Computed values

formula	symmetry	system	functional	remark	result
zinc-blende GaAs	F-43m	C on As's site next to Ga on As's site, charge 0, spin 1/2, about Cs symmetry, nucleus: Ga with 3 Ga at 2.38 to 2.52 Å, part of the defect and with the most spin	HSE06	probably depends on the cell's size; the isotropic part lacks core polarization	smallest-magnitude principal value of the ⁶⁹Ga hyperfine tensor 48.9 MHz; intermediate-magnitude principal value of the ⁶⁹Ga hyperfine tensor -191 MHz; largest-magnitude principal value of the ⁶⁹Ga hyperfine tensor -219 MHz
cassiterite (tin dioxide)	-	molybdenum substituting for tin (Mo_Sn), charge 0, spin 1, about C2h symmetry, nucleus: Sn with 6 O at 2.06 to 2.07 Å, 3.72 Å from the atom with the most spin, mean of 2 alike	r²SCAN on HSE06 geometries	-	integrated spin magnetization in the atom's Voronoi volume 0.004 electrons
pristine ruthenium (0001) substrate	-	C atom (bonded to 3 H and C) of intact adsorbed Si(nPr)(OMe)3, adsorbed at an areal density of 0.63/nm²	r²SCAN on r²SCAN+rVV10 geometries	-	ground-state partial charge on C from Bader analysis 0.00 e; Q_Bader of C (final state, incl. core-hole charge) -1.11 e; increase in the adsorbate's Bader electron population with the core hole (an overestimate of the charge transfer) 0.30
hexagonal lanthana	P-3m1	aluminum–hydrogen defect pair (Al_La–H_i), charge 0, spin 1/2, about C1 symmetry, nucleus: La with 7 O at 2.33 to 2.92 Å, 3.74 Å from the atom with the most spin	HSE06	this charge is never the stable one; the cell is far too small for this state; the isotropic part lacks core polarization	smallest-magnitude principal value of the ¹³⁹La hyperfine tensor 46.0 MHz; ¹³⁹La A-tensor principal component (intermediate in magnitude) 51.0 MHz; largest-magnitude principal value of the ¹³⁹La hyperfine tensor 64.1 MHz